LaAu$_3$(CN)$_6$·3H$_2$O (P6$_3$/mcm, no. 193) was studied in r²SCAN+rVV10, where its energy of formation equals -0.4 eV/atom. Within r2SCAN, Cu$_6$PdNi$_2$ (P$\bar{6}$m2, no. 187) is found to have an energy of formation of 0.1 eV/atom. Within r²SCAN+rVV10, Zr$_6$FeCl$_{14}$ (Cmce, no. 64) is found to have an energy of formation of -2.0 eV/atom. Within r²SCAN+rVV10, Ca$_2$BaCs$_3$I$_9$ (P$\bar{3}$m1, no. 164) is found to have an energy of formation of -1.8 eV/atom. Within r²SCAN+rVV10, PtI$_4$O$_{12}$ (P$\bar{1}$, no. 2) is found to have an energy of formation of -0.3 eV/atom. Within r2SCAN, TaV5Mo6 (Immm) is found to have an energy of formation of -0.1 eV/atom. K$_3$NpP$_2$O$_8$ (P2$_1$/m, no. 11) was studied in r²SCAN+U, where its energy of formation equals -2.8 eV/atom. Within r2SCAN, Mg$_6$YLa (R$\bar{3}$m, no. 166) is found to have an energy of formation of -0.1 eV/atom. Within r²SCAN+rVV10, ZrBaP$_2$ (R$\bar{3}$m, no. 166) is found to have an energy of formation of -1.4 eV/atom. AcScTeO6 (P312) was studied in r2SCAN, where its energy of formation equals -2.7 eV/atom. LiCeOTe (P4/nmm) was studied in r2SCAN, where its energy of formation equals -2.4 eV/atom. Al$_2$PtPdLa$_2$ (Pmc2$_1$, no. 26) was studied in r2SCAN, where its energy of formation equals -1.0 eV/atom. Within r²SCAN+U, FrFeVF6 (Imma) is found to have an energy of formation of -3.0 eV/atom. Within r²SCAN+rVV10, C$_{24}$H$_{31}$KN$_4$O$_{16}$ (P$\bar{1}$, no. 2) is found to have an energy of formation of -0.3 eV/atom. BiLaS (P4/nmm, no. 129) was studied in r²SCAN+rVV10, where its energy of formation equals -1.7 eV/atom. OsCs$_2$Br$_5$Cl (I4mm, no. 107) was studied in r²SCAN+rVV10, where its energy of formation equals -1.2 eV/atom.